r²SCAN+rVV10 gives CsY(SeO3)Cl2 [P21/c] a c$_{V}$(298 K) of 0.402 J/g·K.
r2SCAN meta-GGA gives HfZrSi2O8 [I-4m2] a c$_{V}$(298 K) of 0.437 J/g·K.
r²SCAN+rVV10 predicts that HgAg$_{2}$SiSe$_{3}$S [Cm, No. 8] has a c$_{V}$(298 K) of 0.260 J/g·K.
r²SCAN+U gives PbCrO$_{4}$B [Pnma, No. 62] a c$_{V}$(298 K) of 0.350 J/g·K.
r2SCAN meta-GGA predicts that BeGeAsP [Cc] has a c$_{V}$(298 K) of 0.436 J/g·K.
r²SCAN+rVV10 predicts that Ba$_{6}$N$_{2}$Te$_{3}$ [R$\bar{3}$c, No. 167] has a c$_{V}$(298 K) of 0.214 J/g·K.
r²SCAN+rVV10 gives ScY$_{2}$K$_{3}$S$_{6}$ [C2/m, No. 12] a c$_{V}$(298 K) of 0.522 J/g·K.
r2SCAN meta-GGA gives Ca2MnN3 [C2/c] a c$_{V}$(298 K) of 0.654 J/g·K.
r2SCAN meta-GGA predicts that Cu3VSeS3 [R3m] has a c$_{V}$(298 K) of 0.428 J/g·K.
r2SCAN meta-GGA predicts that ZnNaHP$_{2}$O$_{7}$ [P$\bar{1}$, No. 2] has a c$_{V}$(298 K) of 0.708 J/g·K.
r2SCAN meta-GGA predicts that Pb$_{2}$SrO$_{2}$Se [P2$_{1}$/m, No. 11] has a c$_{V}$(298 K) of 0.221 J/g·K.
r2SCAN meta-GGA predicts that Ga3VO7 [R3m] has a c$_{V}$(298 K) of 0.539 J/g·K.
r²SCAN+U gives cerium(III) oxychloride [P4/nmm, No. 129] a c$_{V}$(298 K) of 0.347 J/g·K.
r²SCAN+U predicts that Ni$_{2}$Sr$_{3}$O$_{5}$ [Immm, No. 71] has a c$_{V}$(298 K) of 0.454 J/g·K.
r2SCAN meta-GGA predicts that barium selenate [I4$_{1}$/a, No. 88] has a c$_{V}$(298 K) of 0.405 J/g·K.
r²SCAN+rVV10 predicts that Ba$_{2}$GeSe$_{2}$S$_{2}$ [P2$_{1}$/m, No. 11] has a c$_{V}$(298 K) of 0.288 J/g·K.
r2SCAN meta-GGA gives trechmannite (AgAsS$_{2}$) a c$_{V}$(298 K) of 0.374 J/g·K.
r2SCAN meta-GGA predicts that Dy3NiGaSe7 [P63] has a c$_{V}$(298 K) of 0.246 J/g·K.
r²SCAN+rVV10 gives cupric fluoborate [C2/m, No. 12] a c$_{V}$(298 K) of 0.796 J/g·K.
r²SCAN+U predicts that Co$_{2}$Y$_{5}$O$_{12}$ [P1, No. 1] has a c$_{V}$(298 K) of 0.481 J/g·K.
r2SCAN meta-GGA predicts that AlInN$_{2}$ [Pna2$_{1}$, No. 33] has a c$_{V}$(298 K) of 0.405 J/g·K.
r2SCAN meta-GGA predicts that spinel trisilicon tetranitride has a c$_{V}$(298 K) of 0.649 J/g·K.
r2SCAN meta-GGA gives PuH$_{2}$CP$_{2}$O$_{6}$ [C2/m, No. 12] a c$_{V}$(298 K) of 0.409 J/g·K.
r²SCAN+rVV10 predicts that copper(II) hydroxide iodate [Pnma, No. 62] has a c$_{V}$(298 K) of 0.473 J/g·K.
r2SCAN meta-GGA gives FeGa3 [P42/mnm] a c$_{V}$(298 K) of 0.348 J/g·K.
r²SCAN+U predicts that V$_{3}$MgY$_{4}$O$_{12}$ [P$\bar{1}$, No. 2] has a c$_{V}$(298 K) of 0.530 J/g·K.
r²SCAN+U predicts that K$_{2}$Mn(SeO$_{4}$)$_{2}$·2H$_{2}$O [P$\bar{1}$, No. 2] has a c$_{V}$(298 K) of 0.696 J/g·K.
r²SCAN+U predicts that ScNiF$_{6}$ [R$\bar{3}$, No. 148] has a c$_{V}$(298 K) of 0.761 J/g·K.
r²SCAN+rVV10 predicts that C$_{2}$H$_{10}$As$_{2}$N$_{2}$O$_{4}$ [C2/c, No. 15] has a c$_{V}$(298 K) of 0.740 J/g·K.
r2SCAN meta-GGA predicts that rock-salt indium mononitride [Fm$\bar{3}$m, No. 225] has a c$_{V}$(298 K) of 0.325 J/g·K.
r2SCAN meta-GGA predicts that La$_{2}$B$_{8}$O$_{15}$ [P2/c, No. 13] has a c$_{V}$(298 K) of 0.536 J/g·K.
r²SCAN+rVV10 gives Sc$_{2}$CaSe$_{4}$ [P2/m, No. 10] a c$_{V}$(298 K) of 0.370 J/g·K.